{"compound": "O vacancy with added 2 F near the interface of amorphous Al2O3 on β-Ga2O3(-201)", "system": "within non-crystalline Al2O3, 1.1 Å from interface no. 1", "method": "HISS", "remark": "one site in one model; shallow levels aren't counted", "stable charge across the gap of β-Ga2O3 [e]": 0.00}